Computed values

Crystal; Symmetry; System; Functional; Remark; Result
MoP; P-6m2; free-standing 0.59 nm diameter [0001] nanowire, 6 atoms per repeat, as Mo3P3, 300 K, current along the wire; r²SCAN; not checked against measurements; "ballistic conductance 1.01 G₀; specific ballistic conductance G_b/A 0.287 ×10¹⁵ S/m²; ballistic conductance per unit area relative to bulk 0.391; bulk-normalized conductivity (CRTA, same τ as bulk) 0.502"
Al; Fm-3m; free-standing 1.28 nm diameter [110] nanowire, 23 atoms per repeat, 300 K, current along the wire; RPBE on rescaled r²SCAN geometries; not checked against measurements; "Sharvin conductance at a Fermi-level offset of -0.2 eV 24.8 G₀; Sharvin conductance at a Fermi-level offset of -0.1 eV 23.4 G₀; Sharvin conductance at a Fermi-level offset of +0.1 eV 27.3 G₀; Sharvin conductance at a Fermi-level offset of +0.2 eV 25.8 G₀"
Au; Fm-3m; free-standing 0.57 nm diameter [100] nanowire, 6 atoms per repeat, 300 K, current along the wire; r²SCAN; "not checked against measurements; partly reconstructed from the ideal cut"; "Sharvin conductance at a Fermi-level offset of -0.2 eV 3.00 G₀; Sharvin conductance at a Fermi-level offset of -0.1 eV 3.00 G₀; Sharvin conductance at a Fermi-level offset of +0.1 eV 3.00 G₀; Sharvin conductance at a Fermi-level offset of +0.2 eV 3.00 G₀"
Os; #194; freestanding nanowire (growth direction [2-1-10], diameter 0.96 nm), 14 atoms/cell, 300 K, I ∥ wire axis; PBEsol on rescaled r²SCAN geometries; "not checked against measurements; functionals differ widely on its moments"; "ballistic conductance 15.8 G₀; specific ballistic conductance G_b/A 1.72 ×10¹⁵ S/m²; ballistic conductance per unit area relative to bulk 1.45; bulk-normalized conductivity (CRTA, same τ as bulk) 0.875"
TaP; #109; freestanding nanowire (growth direction [110], diameter 1.24 nm), wire stoichiometry Ta18P18, 36 atoms in the 1D unit cell, temperature 300 K, axial current flow; RPBE on rescaled r²SCAN geometries; "not checked against measurements; partly reconstructed from the ideal cut; the k-mesh may miscount a channel"; "Sharvin conductance at a Fermi-level offset of -0.2 eV 5.14 G₀; Sharvin conductance at a Fermi-level offset of -0.1 eV 4.68 G₀; Sharvin conductance at a Fermi-level offset of +0.1 eV 3.76 G₀; Sharvin conductance at a Fermi-level offset of +0.2 eV 3.90 G₀"
WSi2; #139; freestanding nanowire (growth direction [001], diameter 0.77 nm), wire stoichiometry W9Si18, 27 atoms in the 1D unit cell, temperature 300 K, axial current flow; RPBE on rescaled r²SCAN geometries; "not checked against measurements; the k-mesh may miscount a channel; run without spin, though it may be magnetic"; "Sharvin conductance at a Fermi-level offset of -0.2 eV 6.60 G₀; Sharvin conductance at a Fermi-level offset of -0.1 eV 7.95 G₀; Sharvin conductance at a Fermi-level offset of +0.1 eV 5.29 G₀; Sharvin conductance at a Fermi-level offset of +0.2 eV 4.47 G₀"
Ag; Fm-3m; free-standing 0.56 nm diameter [111] nanowire, 10 atoms per repeat, 300 K, current along the wire; PBEsol + non-self-consistent spin-orbit coupling on rescaled r²SCAN geometries; "not checked against measurements; partly reconstructed from the ideal cut"; "Sharvin conductance at a Fermi-level offset of -0.2 eV 3.00 G₀; Sharvin conductance at a Fermi-level offset of -0.1 eV 3.00 G₀; Sharvin conductance at a Fermi-level offset of +0.1 eV 3.00 G₀; Sharvin conductance at a Fermi-level offset of +0.2 eV 2.89 G₀"
Co; #225; freestanding nanowire (growth direction [110], diameter 0.61 nm), 7 atoms/cell, 300 K, I ∥ wire axis; GGA-PBEsol; "not checked against measurements; a lower magnetic state may have been missed"; "ballistic conductance 7.84 G₀; specific ballistic conductance G_b/A 2.05 ×10¹⁵ S/m²; ballistic conductance per unit area relative to bulk 1.23; bulk-normalized conductivity (CRTA, same τ as bulk) 1.10; G↑/(G↑ + G↓) in the ballistic limit (↑ = majority spin) 37 %"